crystal; system; method; remark; result
N_O in a-InGaZnO₄ (cooling rate 3 K/ps); O position, pre-defect bond distances (Å): 1.85 (Ga), 1.97 (Zn), 2.14 (Zn), 2.21 (In); HISS; "a learned potential made the glass; not checked against measurements, and a related check on crystals missed; one site in one model"; "reaction energy for filling the oxygen vacancy with ½N₂ (charge state 0 → -1, Fermi level at the CBM, negative if favorable) -0.74 eV; reaction energy for filling the oxygen vacancy with ½N₂ (charge state +2 → -1, Fermi level at the CBM, negative if favorable) -1.36 eV"
N on O's site in amorphous In-Zn oxide (In:Zn = 1:1); at an O site originally bonded to In at 2.08 Å, In at 2.09 Å, In at 2.26 Å, In at 2.33 Å; DD-PBE0; "a learned potential made the glass; not checked against measurements, and a related check on crystals missed; one site in one model; includes a lasting rearrangement of the glass"; reaction energy for filling the oxygen vacancy with ½N₂ (charge state +2 → -1, Fermi level at the CBM, negative if favorable) 1.23 eV
N on O's site in amorphous In-Ga oxide (In:Ga = 1:1); at an O site originally bonded to Ga at 1.88 Å, Ga at 1.93 Å, In at 2.17 Å; DD-PBE0; "a learned potential made the glass; not checked against measurements, and a related check on crystals missed; one site in one model"; "reaction energy for filling the oxygen vacancy with ½N₂ (charge state 0 → -1, Fermi level at the CBM, negative if favorable) -0.13 eV; reaction energy for filling the oxygen vacancy with ½N₂ (charge state +2 → -1, Fermi level at the CBM, negative if favorable) -0.19 eV"
N on O's site in amorphous In-Ga-Zn oxide (In:Ga:Zn = 1:3:2); at an O site originally bonded to Ga at 1.86 Å, Ga at 1.87 Å, Ga at 2.19 Å, In at 2.30 Å; r2SCAN; "a learned potential made the glass; not checked against measurements, and a related check on crystals missed; one site in one model"; "reaction energy for filling the oxygen vacancy with ½N₂ (charge state 0 → -1, Fermi level at the CBM, negative if favorable) 0.19 eV; reaction energy for filling the oxygen vacancy with ½N₂ (charge state +2 → -1, Fermi level at the CBM, negative if favorable) 0.16 eV"
one N atom replacing one O atom in amorphous In-Ga-Zn oxide (In:Ga:Zn atomic ratio 1:2:1); averaged across sites; DD-PBE0; "a learned potential made the glass; not checked against measurements, and a related check on crystals missed; the sites that gave a value needn't be typical"; "reaction energy for filling the oxygen vacancy with ½N₂ (charge state 0 → -1, Fermi level at the CBM, negative if favorable) -0.37 eV; reaction energy for filling the oxygen vacancy with ½N₂ (charge state +2 → -1, Fermi level at the CBM, negative if favorable) -1.58 eV"
one Cl atom replacing one O atom in amorphous In-Ga-Zn oxide (In:Ga:Zn atomic ratio 1:1:2); O site with Ga–O = 1.90 Å, Zn–O = 2.08, 2.25 Å and In–O = 2.09 Å before defect formation; HSE06; "a learned potential made the glass; not checked against measurements; one site in one model"; "reaction energy for filling the oxygen vacancy with ½Cl₂ (charge state 0 → +1, Fermi level at the CBM, negative if favorable) -1.39 eV; reaction energy for filling the oxygen vacancy with ½Cl₂ (charge state +2 → +1, Fermi level at the CBM, negative if favorable) -1.61 eV"
N on O's site in amorphous In-Zn oxide (In:Zn = 5:1); at an O site originally bonded to In at 2.04 Å, In at 2.07 Å, In at 2.11 Å; HSE06 (relaxed in HSE06); "a learned potential made the glass; not checked against measurements, and a related check on crystals missed; one site in one model"; "reaction energy for filling the oxygen vacancy with ½N₂ (charge state 0 → -1, Fermi level at the CBM, negative if favorable) 1.89 eV; reaction energy for filling the oxygen vacancy with ½N₂ (charge state +2 → -1, Fermi level at the CBM, negative if favorable) 2.01 eV"
one N atom replacing one O atom in amorphous In-Ga-Zn oxide (In:Ga:Zn atomic ratio 4:2:3); O position, pre-defect bond distances (Å): 1.88 (Ga), 2.05 (Zn), 2.06 (Zn), 2.41 (In); r2SCAN; "a learned potential made the glass; not checked against measurements, and a related check on crystals missed; one site in one model"; "reaction energy for filling the oxygen vacancy with ½N₂ (charge state 0 → -1, Fermi level at the CBM, negative if favorable) -0.60 eV; reaction energy for filling the oxygen vacancy with ½N₂ (charge state +2 → -1, Fermi level at the CBM, negative if favorable) -0.47 eV"
Cl on O's site in amorphous In-Ga-Zn oxide (In:Ga:Zn = 3:2:1); at an O site originally bonded to Ga at 1.88 Å, Ga at 1.89 Å, In at 2.25 Å, In at 2.29 Å; HSE06 (relaxed in HSE06); "a learned potential made the glass; not checked against measurements; one site in one model"; "reaction energy for filling the oxygen vacancy with ½Cl₂ (charge state 0 → +1, Fermi level at the CBM, negative if favorable) -0.85 eV; reaction energy for filling the oxygen vacancy with ½Cl₂ (charge state +2 → +1, Fermi level at the CBM, negative if favorable) -1.32 eV"
N on O's site in amorphous Ga-Zn oxide (Ga:Zn = 1:2); at an O site originally bonded to Ga at 1.89 Å, Zn at 1.96 Å, Zn at 2.01 Å, Zn at 2.02 Å; r2SCAN; "a learned potential made the glass; not checked against measurements, and a related check on crystals missed; one site in one model"; "reaction energy for filling the oxygen vacancy with ½N₂ (charge state 0 → -1, Fermi level at the CBM, negative if favorable) 0.31 eV; reaction energy for filling the oxygen vacancy with ½N₂ (charge state +2 → -1, Fermi level at the CBM, negative if favorable) 0.35 eV"
substitutional N on the O site in amorphous In-Ga-O (In:Ga = 3:1); threefold O site in the pristine host, with Ga at 1.82 Å and In at 2.23 and 2.24 Å; r2SCAN; "a learned potential made the glass; not checked against measurements, and a related check on crystals missed; one site in one model"; "reaction energy for filling the oxygen vacancy with ½N₂ (charge state 0 → -1, Fermi level at the CBM, negative if favorable) 0.35 eV; reaction energy for filling the oxygen vacancy with ½N₂ (charge state +2 → -1, Fermi level at the CBM, negative if favorable) 0.63 eV"
Cl on O's site in amorphous Ga-Zn oxide (Ga:Zn = 5:1); at an O site originally bonded to Ga at 1.83 Å, Ga at 1.84 Å, Ga at 1.92 Å; r2SCAN; "a learned potential made the glass; not checked against measurements; one site in one model"; "reaction energy for filling the oxygen vacancy with ½Cl₂ (charge state 0 → +1, Fermi level at the CBM, negative if favorable) -0.20 eV; reaction energy for filling the oxygen vacancy with ½Cl₂ (charge state +2 → +1, Fermi level at the CBM, negative if favorable) -2.20 eV"
substitutional Cl on the O site in amorphous Ga-Zn-O (Ga:Zn = 1:1); O site, first coordination shell in the undefected structure: 2 Ga (1.83, 1.84 Å) + 1 Zn (1.98 Å); DD-PBE0; "a learned potential made the glass; not checked against measurements; one site in one model"; "reaction energy for filling the oxygen vacancy with ½Cl₂ (charge state 0 → +1, Fermi level at the CBM, negative if favorable) -0.76 eV; reaction energy for filling the oxygen vacancy with ½Cl₂ (charge state +2 → +1, Fermi level at the CBM, negative if favorable) -3.79 eV"
substitutional F on the O site in amorphous In-Ga-O (In:Ga = 1:5); O site, first coordination shell in the undefected structure: 3 Ga at 1.80, 1.85, 1.95 Å; r2SCAN; "a learned potential made the glass; not checked against measurements; one site in one model"; "reaction energy for filling the oxygen vacancy with ½F₂ (charge state 0 → +1, Fermi level at the CBM, negative if favorable) -4.01 eV; reaction energy for filling the oxygen vacancy with ½F₂ (charge state +2 → +1, Fermi level at the CBM, negative if favorable) -5.48 eV"
one F atom replacing one O atom in amorphous In-Ga-Zn oxide (In:Ga:Zn atomic ratio 2:1:2); O position, pre-defect bond distances (Å): 1.94 (Ga), 1.98 (Zn), 1.99 (Zn), 2.22 (In); HISS; "a learned potential made the glass; not checked against measurements; one site in one model"; "reaction energy for filling the oxygen vacancy with ½F₂ (charge state 0 → +1, Fermi level at the CBM, negative if favorable) -5.07 eV; reaction energy for filling the oxygen vacancy with ½F₂ (charge state +2 → +1, Fermi level at the CBM, negative if favorable) -5.79 eV"
one N atom replacing one O atom in amorphous In-Ga-Zn oxide (In:Ga:Zn atomic ratio 5:1:3); parent site O, CN = 4: Zn (2.10 Å), In (2.10, 2.12, 2.33 Å); HSE06; "a learned potential made the glass; not checked against measurements, and a related check on crystals missed; one site in one model"; "reaction energy for filling the oxygen vacancy with ½N₂ (charge state 0 → -1, Fermi level at the CBM, negative if favorable) 0.84 eV; reaction energy for filling the oxygen vacancy with ½N₂ (charge state +2 → -1, Fermi level at the CBM, negative if favorable) 1.28 eV"